{"compound": "Cs2AgPbBr5Cl", "space_group": "I4mm", "method": "rev-vdW-DF2", "remark": "doubtful: it includes the strain energy of another functional's geometry", "alloy formation enthalpy from the I4/m parent compounds Cs2AgPbCl6 and Cs2AgPbBr6 [meV per atom]": 2.361}
{"compound": "Cs2AgPbBrCl5", "space_group": "I4", "method": "SevenNet-0 (machine-learned potential)", "remark": "doubtful: the cells may differ in a second way, such as a distortion that only some of them made, so their differences needn't come from the stated change", "alloy formation enthalpy from the I4/m parent compounds Cs2AgPbCl6 and Cs2AgPbBr6 [meV per atom]": -0.211}